Computed values

Q: What does PBEsol give for cubic TaNi$_{3}$ [Pm$\bar{3}$n]?
A: The frequency of the lowest Γ-point optical mode (negative values denote imaginary frequencies) is 76.34 1/cm.

Task: estimate the SCAN result for rhombohedral AlB$_{6}$N$_{4}$P$_{3}$ [R3m] (+3% biaxial strain in the (0001) plane, other dimensions held).
Answer: theoretical bandgap energy 0.4 eV

Task: estimate the PBEsol result for hexagonal Ru$_{4}$RhPt [P$\bar{6}$m2].
Answer: (ρλ)_ab 4.847 10⁻¹⁶ Ω m², ρ$_{0}$ × λ (∥ c) 6.613 10⁻¹⁶ Ω m², Hill-averaged Poisson ratio 0.297, polycrystalline longitudinal sound velocity 6.081 km s⁻¹, transverse wave speed c$_{T}$ in a polycrystalline solid 3.270 km s⁻¹ and Debye temperature Θ$_{D}$ from the average sound velocity 454.7 K

Q: What does PBEsol give for cubic ScCu$_{4}$Al [F$\bar{4}$3m] (remark: doubtful)?
A: The electron-phonon coupling strength λ is 0.105 and the conduction-electron mean free path at 300 K is 21.33 nm.

Task: estimate the HISS result for SrSc2In3 [P4/mmm] (on the lattice of CaSc2In3).
Answer: DOS near E$_{F}$ (about ±0.2 eV) 0.440 states/eV per atom

Q: What does SG4 give for orthorhombic AgAlSSe [I2$_{1}$2$_{1}$2$_{1}$]?
A: The cell volume per atom is 22 Å³ per atom.

Task: estimate the HSE06+D3(BJ) result for monoclinic V$_{2}$PtS$_{4}$Se$_{2}$ [C2/m].
Answer: cell volume per atom 18 Å³ per atom

Q: What does MACE-MPA-0 (machine-learned potential) give for orthorhombic CaMg$_{2}$Te$_{3}$ [Immm]?
A: The heat of formation is -1.1 eV/atom.